Simulation summary

At the HSE06-D3(BJ)//r2SCAN+rVV10 level, the reaction O-H* + O-Sn(OH)3* → (O)2Sn(OH)2* + H2O (condensation; following O-H* + SnCl4 → O-SnCl3* + HCl and then O-SnCl3* + H2O → O-SnCl2(OH)* + HCl and then O-SnCl2(OH)* + H2O → O-SnCl(OH)2* + HCl and then O-SnCl(OH)2* + H2O → O-Sn(OH)3* + HCl; the grafted Sn is bonded to one O and one OH of the surface) on a-SiO$_2$ (4.1 OH/nm²) (calculated in a cell of 1.45 square nanometers) (remark: not checked against measurements; one patch of a glass that a learned potential made) shows an activation barrier of 0.36 eV, a reverse barrier (from the adsorbed products) of 0.72 eV and an overall barrier (largest rise from any state to a later one, desorption included) of 0.79 eV.
At the rev-vdW-DF2//r2SCAN+rVV10 level, the ligand transfer O* + Hacnac → O-H* + acnac* (acnac = 4-iminopent-2-en-2-olate), which hands acnac to a top Y atom (originally bonded to 5 O) on bare bixbyite Y2O3(111) (1.94 nm² cell) (remark: not checked against measurements; the ligand ends on another atom) shows an activation barrier (from the adsorbed state) of 0.01 eV, a transition-state energy (relative to the separated reactants) of -1.65 eV, a reverse barrier of 0.53 eV and an overall barrier (largest rise from any state to a later one) of 0.01 eV.
According to RPBE//r2SCAN+rVV10, the ligand transfer F* + Al(CH3)3 → CH3* + AlF(CH3)2, which hands CH3 to a top In atom (originally bonded to 3 O and 3 F; already with 1 CH3 in place of as many F) on fluorinated bixbyite In2O3(111), with 3.4 F per nm² (1.78 nm² cell) (remark: r2SCAN+rVV10 missed its lab check on barriers; a higher saddle may lie on the way; other bonds change too; the barrier may be largely the molecule's release from another site; the reagent may bind far more strongly at the surface's O) has an activation barrier (from the adsorbed state) of 1.23 eV and an overall barrier (largest rise from any state to a later one, desorption included) of 1.23 eV.
At the ωB97M-V//r2SCAN+rVV10 level, the ligand transfer F* + AlCl(CH3)2 → CH3* + AlFCl(CH3), which hands CH3 to a top In atom (originally bonded to 6 F; already with 1 CH3 in place of as many F) on InF3(01-12) (1.17 nm² cell) (remark: r2SCAN+rVV10 missed its lab check on barriers; a higher saddle may lie on the way; a lower path may exist; the barrier may be largely the molecule's release from another site) shows an activation barrier (from the adsorbed state) of 2.33 eV and a transition-state energy (relative to the separated reactants) of -0.03 eV.
According to RPBE//r2SCAN+rVV10, the etch step CH2F2(g) → CH2F (on 1 S) + F (on 1 Zn) (CH2F2 breaking its C-F bond) on clean zincblende ZnS(110) (simulation cell with a 1.22 nm² cross-section parallel to the surface) (remark: not checked against measurements) has an activation barrier (from the adsorbed state) of 1.47 eV, a transition-state energy (relative to the separated reactants) of 1.56 eV, a reverse barrier of 0.97 eV and an overall barrier (largest rise from any state to a later one) of 1.56 eV.
At the rev-vdW-DF2//r2SCAN+rVV10 level, the reaction O-H* + Si(NCO)4 → O-Si(NCO)3* + HNCO (first ligand exchange) on hydroxylated α-Al$_2$O$_3$(0001) slab carrying 15.3 bridging OH groups per square nanometre (calculated in a cell of 1.37 square nanometers) (remark: r2SCAN+rVV10 missed its lab check on barriers) shows an activation barrier (from the adsorbed state) of 0.72 eV, a transition-state energy (relative to the separated reactants) of -0.11 eV, a reverse barrier (from the adsorbed products) of 1.08 eV and an overall barrier (largest rise from any state to a later one, desorption included) of 0.72 eV.
At the ωB97M-V//r2SCAN+rVV10 level, the reaction AlMe3 → AlMe2* + Me* (dissociative adsorption) on adsorbate-free rutile TiO$_2$(110) (cell cross-section 1.15 nm² parallel to the surface) (remark: r2SCAN+rVV10 missed its lab check on barriers; a barrierless path may exist; sensitive to the slab's thickness) shows an activation barrier (from the adsorbed state) of 0.17 eV and a transition-state energy (relative to the separated reactants) of -1.48 eV.
According to HSE06-D3(BJ)//r2SCAN+rVV10, the ligand transfer F* + SiCl(CH3)3 → Cl* + SiF(CH3)3, which hands Cl to a top Hf atom (originally bonded to 6 F) on amorphous HfF$_4$ model (simulation cell with a 1.39 nm² cross-section parallel to the surface) (remark: r2SCAN+rVV10 missed its lab check on barriers; one site of one small amorphous model) has an activation barrier (from the adsorbed state) of 0.65 eV, a transition-state energy (relative to the separated reactants) of -0.20 eV, a reverse barrier (from the adsorbed products) of 0.94 eV and an overall barrier (largest rise from any state to a later one, desorption included) of 0.94 eV.